With DD-PBE0 on HSE06 geometries, we obtain for a vacancy of O next to a vacancy of O in β-Ga2O3 (C2/m) (charge +1, spin 1/2, on the O site with 3 Ga at a mean 1.91 Å and the O site with 3 Ga at a mean 1.87 Å, about C1 symmetry, nucleus: Ga with 3 O at 1.87 to 1.91 Å and 1 Ga at 2.56 Å, 2.56 Å from the atom with the most spin) (remark: this charge is never the stable one) an e²qQ/h for ⁶⁹Ga of 28.6 MHz and a site spin magnetisation (Voronoi-cell integration) of 0.134 electrons.
Calculations on In on Ga's site next to Li on Ga's site in wurtzite GaN (P63mc) (charge 0, spin 1, about C1 symmetry, nucleus: Ga with 4 N at 1.92 to 1.94 Å, 1.94 Å from the atom with the most spin) with HSE06 yield an e²qQ/h for ⁶⁹Ga of 13.4 MHz, an asymmetry parameter of the electric-field-gradient (EFG) tensor of 0.56, a site spin magnetisation (Voronoi-cell integration) of -0.006 electrons, a s-orbital spin population in the atom's PAW sphere of -0.006 electrons, a p-orbital spin population in the atom's PAW sphere of -0.010 electrons and an integrated d spin density inside the atomic PAW sphere of 0.010 electrons.